formula  space group  theory  result
BiMgF5  C2/c  HSE06  theoretical smallest direct gap 6.64 eV; theoretical fundamental gap including spin–orbit effects 5.63 eV; theoretical min. direct gap (incl. SOC) 5.81 eV
Ni₂FeTe₂  P2₁/m, monoclinic  r2SCAN  average net Bader charge per Ni atom 0.02 e; average net Bader charge per Fe atom 0.46 e; average net Bader charge per Te atom -0.25 e
MnAs₂Se₄  C2/m, monoclinic  r2SCAN+rVV10  stiffness coefficient c44 2.0 GPa; stiffness coefficient c55 15.9 GPa; stiffness coefficient c66 33.5 GPa; stiffness coefficient c15 2.7 GPa; stiffness coefficient c25 -1.7 GPa; stiffness coefficient c35 -1.3 GPa
ThAu₂  P6/mmm, hexagonal  r2SCAN  EFG V_zz (Th) 32.6 ×10²¹ V/m²; EFG asymmetry (Th) 0.00; magnitude of the Th quadrupole coupling constant 2455 MHz; highest Th NQR frequency 736 MHz
La₄Cu₃Si  Pmm2, orthorhombic  r2SCAN  formation energy -0.30 eV per atom
ordered Hf₀.₅Zr₀.₅As  P6₃mc, hexagonal  r2SCAN  imaginary dielectric function ε_2 (interband only) at 0.5 eV 49; imaginary dielectric function ε_2 (interband only) at 0.75 eV 40; imaginary dielectric function ε_2 (interband only) at 1 eV 34; imaginary dielectric function ε_2 (interband only) at 1.25 eV 32; imaginary dielectric function ε_2 (interband only) at 1.5 eV 28; imaginary dielectric function ε_2 (interband only) at 2 eV 16
Ba₂Pd₆InAl  C2/m, monoclinic  r2SCAN  volume-specific absorption cross-section σ_abs/V of a small sphere in H₂O (400–700 nm) 18 μm²/μm³; volume-specific absorption cross-section σ_abs/V of a small sphere in H₂O (700–1350 nm) 6.8 μm²/μm³
Co₂Si(P₂O₇)₂  C2/c, monoclinic  r2SCAN+U  hole effective mass along [010] 3.5 m0